Gd2Pd6Si (space group R-3m)
functional: r2SCAN meta-GGA
reflectance (450 nm): 51 %
reflectance (550 nm): 55 %
reflectance (633 nm): 53 %
reflectance (650 nm): 53 %

HgGaPaO5 (space group C2/c)
functional: r2SCAN meta-GGA
energy of formation: -2.35 eV/atom

VNiRh2 (space group P4/mmm)
functional: r2SCAN meta-GGA
electrons per atom (filled shells, V 3d): 3.8
band centre from the Fermi level (filled shells, V 3d): -2.70 eV
electrons per atom (filled shells, Ni 3d): 8.7
band centre from the Fermi level (filled shells, Ni 3d): -2.23 eV
electrons per atom (filled shells, Rh 4d): 8.3
band centre from the Fermi level (filled shells, Rh 4d): -3.31 eV

C16H15ClN4O2 (space group P-1)
functional: r2SCAN+rVV10
mean Bader charge (C): 0.42 e
mean Bader charge (H): 0.07 e
mean Bader charge (O): -1.23 e
mean Bader charge (N): -1.27 e
mean Bader charge (Cl): -0.26 e

SrCuZn(PO4)2 (space group P-1)
functional: r2SCAN meta-GGA
shear modulus: 46.3 GPa
Young's modulus: 119 GPa
Poisson ratio: 0.29
density: 4.45 g/cm³
hydrostatic bulk modulus: 89.4 GPa
universal anisotropy index: 0.54

C3H7NO2 (space group P212121)
functional: r2SCAN+rVV10
nearest neighbours (H–N): 1.04 Å
nearest neighbours (C–H): 1.09 Å
nearest neighbours (C–O): 1.24 Å

IrPd3Pt12 (space group P4/mmm)
functional: r2SCAN meta-GGA
permittivity at 633 nm (ε1): -26
permittivity at 633 nm (ε2): 22

TlAuSnS3 (space group P2_1/m)
functional: r2SCAN+rVV10
band centre from the valence band top (filled shells, Sn 5s): -8.15 eV
electrons per atom (filled shells, Sn 5p): 2.0
electrons per atom (filled shells, S 3p): 4.6
band centre from the valence band top (filled shells, S 3p): -2.66 eV

La2AgCuO2Te2 (space group P-4m2)
functional: r2SCAN meta-GGA
energy above hull: 29 meV/atom
cohesive energy: 5.18 eV/atom
density: 7.11 g/cm³
formation energy with spin-orbit coupling: -2.069 eV/atom

Cd5ZnBr12 (space group C2/m)
functional: r2SCAN+rVV10
mean Bader charge (Cd): 1.08 e
mean Bader charge (Zn): 1.09 e
mean Bader charge (Br): -0.54 e

Li2PbRh2O6 (space group C2/m)
functional: r2SCAN + spin-orbit coupling
r2SCAN gap with the coupling: 1.26 eV

Mg2Rh3Ga2 (space group C2/m)
functional: r2SCAN meta-GGA
electrons per atom (filled shells, Rh 4d): 8.7
band centre from the Fermi level (filled shells, Rh 4d): -2.18 eV
electrons per atom (filled shells, Ga 4s): 1.2
band centre from the Fermi level (filled shells, Ga 4s): -6.86 eV
electrons per atom (filled shells, Ga 4p): 2.2
band centre from the Fermi level (filled shells, Ga 4p): -3.42 eV

Cs2SiAs2 (space group Ibam)
functional: r2SCAN+rVV10 shifted to the HSE06 gap
refractive index at 589 nm (along a): 2.55
refractive index at 589 nm (along b): 2.61
refractive index at 589 nm (along c): 3.07

SrPdGaAl (space group R3m)
functional: r2SCAN meta-GGA
resistivity times mean free path along worst axis: 34.3 ×10⁻¹⁶ Ω m²
spin polarisation of current: 9 %

CuAs2O6 (space group C2/c)
functional: r2SCAN meta-GGA
mean electron mass: 4.60 m_e

Y2Ir4CuSi3 (space group P-4m2)
functional: r2SCAN meta-GGA
bulk modulus: 189 GPa

Li2(NH3)8Te2 (space group P-1)
functional: r2SCAN+rVV10 shifted to the HSE06 gap
calculated onset above band gap: 0.10 eV
onset of direct absorption at 10 per μm: 4.89 eV
direct absorption at 589 nm: 0.00 per μm
efficiency of an ideal solar cell 0.5 μm thick by direct absorption: 7.0 %

MgCoRhGa (space group F-43m)
functional: r2SCAN meta-GGA
absorption of a small sphere in water (400 to 700 nm): 22 μm²/μm³
absorption of a small sphere in water (700 to 1350 nm): 4.7 μm²/μm³

La5Ru2Ge (space group I4/mcm)
functional: r2SCAN meta-GGA
plasma frequency: 2.36 eV
rms Fermi velocity: 2.45 ×10⁵ m/s
resistivity times mean free path: 23.5 ×10⁻¹⁶ Ω m²
lowest plasma frequency: 2.25 eV
highest plasma frequency: 2.42 eV
resistivity times mean free path along best axis: 22.8 ×10⁻¹⁶ Ω m²

Sr2GeO4 (space group Pnma)
functional: r2SCAN meta-GGA
mean Bader basin volume (Sr): 16.9 Å³
mean Bader basin volume (Ge): 7.7 Å³
mean Bader basin volume (O): 15.7 Å³

YTiBO5 (space group C2/c)
functional: HSE06 hybrid DFT
calculated band gap: 4.37 eV

CrNi6Ag (space group P4/mmm)
functional: r2SCAN meta-GGA
field gradient Vzz (Cr): 1.18 ×10²¹ V/m²
field gradient's asymmetry (Cr): 0.00
quadrupole coupling size (Cr): 4.27 MHz
highest NQR line (Cr): 2.14 MHz
field gradient Vzz (Ag): 0.75 ×10²¹ V/m²
field gradient's asymmetry (Ag): 0.00

Y2Pd4InSi3 (space group P-4m2)
functional: r2SCAN meta-GGA
mean Bader basin volume (Y): 15.6 Å³
mean Bader basin volume (Pd): 20.8 Å³
mean Bader basin volume (In): 18.1 Å³
mean Bader basin volume (Si): 16.1 Å³

Sc5As2P2 (space group Cmce)
functional: r2SCAN meta-GGA
calculated band gap: 0.00 eV

GaIrO4 (space group P21/c)
functional: r2SCAN meta-GGA
plasma frequency: 0.76 eV
rms Fermi velocity: 1.79 ×10⁵ m/s
resistivity times mean free path: 172 ×10⁻¹⁶ Ω m²
lowest plasma frequency: 0.38 eV
highest plasma frequency: 1.02 eV
resistivity times mean free path along best axis: 111 ×10⁻¹⁶ Ω m²

ScFe2Ga2C (space group P4/mmm)
functional: r2SCAN meta-GGA
mean Bader basin volume (Sc): 11.7 Å³
mean Bader basin volume (Fe): 11.2 Å³
mean Bader basin volume (Ga): 17.3 Å³
mean Bader basin volume (C): 11.2 Å³

YSc4Ru5 (space group P4/mmm)
functional: r2SCAN meta-GGA
absorption of a small sphere in water (400 to 700 nm): 16 μm²/μm³
absorption of a small sphere in water (700 to 1350 nm): 9.5 μm²/μm³

theta-Ni2Si (space group P63/mmc)
functional: r2SCAN meta-GGA
resistivity times mean free path along worst axis: 10.2 ×10⁻¹⁶ Ω m²

Sr2Ca2Ga3 (space group C2/m)
functional: r2SCAN meta-GGA
volume: 30.7 Å³/atom

Sc5Ge2Bi (space group I4/mcm)
functional: r2SCAN meta-GGA
field gradient Vzz (Ge): 4.34 ×10²¹ V/m²
field gradient's asymmetry (Ge): 0.47
quadrupole coupling size (Ge): 20.6 MHz
highest NQR line (Ge): 3.36 MHz
field gradient Vzz (Bi): 3.33 ×10²¹ V/m²
field gradient's asymmetry (Bi): 0.00

Pd4CuAl3 (space group P4/mmm)
functional: r2SCAN meta-GGA
unscreened plasma energy of free electrons: 6.98 eV
least unscreened plasma energy over polarisations: 6.56 eV
lowest plasmon: 17.25 eV
plasmonic quality −ε1/ε2 at 633 nm: 1.2
sunlight absorbed by an opaque piece: 30 %
daylight through a 10 nm film: 45 %

Np2Mo3Si4 (space group P2_1/c)
functional: r2SCAN meta-GGA
electrons per atom (filled shells, Np 6d): 2.8
band centre from the Fermi level (filled shells, Np 6d): -3.25 eV
electrons per atom (filled shells, Np 5f): 4.0
band centre from the Fermi level (filled shells, Np 5f): -0.93 eV
electrons per atom (filled shells, Mo 4d): 5.3
band centre from the Fermi level (filled shells, Mo 4d): -2.50 eV